crystal  space group  system  functional  remark  result  experiment
MgFeCr4O8  Imm2  -0.75% uniaxial strain along [100]  PBE  doubtful  density of electronic states g(E) within roughly 0.4 eV on either side of the Fermi level 0.213 states/eV per atom; DOS spin polarization near E_F -99.18 %  -
Pd7Ge2Si2  P3m1  on the lattice of Ni7Ge2Si2  PBEsol  -  density of electronic states g(E) within roughly 0.4 eV on either side of the Fermi level 0.330 states/eV per atom  -
VS2 (vanadium disulfide)  Pa-3, no. 205  -  revPBE  doubtful  density of electronic states g(E) within roughly 0.4 eV on either side of the Fermi level 0.927 states/eV per atom; DOS spin polarization near E_F 47.64 %  -
Ge3Ga2Te6  R3m, no. 160  +2% biaxial strain parallel to (0001)  rVV10  -  density of electronic states g(E) within roughly 0.4 eV on either side of the Fermi level 0.345 states/eV per atom  -
NbWS2Se2  Pm, no. 6  under uniaxial strain of +0.75% in the [010] direction  PBE+D3(BJ)  -  density of electronic states g(E) within roughly 0.4 eV on either side of the Fermi level 0.377 states/eV per atom; E_strain 0.529 meV/atom; tension-positive uniaxial stress 1.293 GPa  -
Ta2TiMoS8  Pmm2, no. 25  -0.5% biaxial strain parallel to (010)  rev-vdW-DF2  -  density of electronic states g(E) within roughly 0.4 eV on either side of the Fermi level 0.616 states/eV per atom; E_strain 0.776 meV/atom; average in-plane stress (σ_xx + σ_yy)/2 (tensile > 0) -1.202 GPa  -
Mn3AlC  Pm-3m, no. 221  in the ferromagnetic phase  WC  -  density of electronic states g(E) within roughly 0.4 eV on either side of the Fermi level 0.833 states/eV per atom; DOS spin polarization near E_F -25.81 %; largest atomic spin magnetic moment 1.236 Bohr magnetons  Mn3AlC (perovskite type, Pm-3m): ordered moment = 1.25 μB (for Mn)
Ta2WMoSe8  Pmm2, no. 25  +2.4% biaxial strain parallel to (010)  PBE+D3(BJ)  doubtful  density of electronic states g(E) within roughly 0.4 eV on either side of the Fermi level 0.464 states/eV per atom  -
Sn5Si7  Cm  -  r2SCAN  -  density of electronic states g(E) within roughly 0.4 eV on either side of the Fermi level 0.059 states/eV per atom  -
VReS4  P-3m1  at 0.5 GPa  vdW-DF-cx  -  density of electronic states g(E) within roughly 0.4 eV on either side of the Fermi level 0.736 states/eV per atom; DOS spin polarization near E_F -3.92 %; largest atomic spin magnetic moment 0.424 Bohr magnetons  -
RuCoIr2Si8  P2/m, no. 10  P = 2.5 GPa  RPBE  -  density of electronic states g(E) within roughly 0.4 eV on either side of the Fermi level 0.427 states/eV per atom  -
PtPd2Ni5Si8  Pm, no. 6  -4.5% biaxial strain parallel to (100)  r2SCAN+rVV10  -  density of electronic states g(E) within roughly 0.4 eV on either side of the Fermi level 0.264 states/eV per atom  -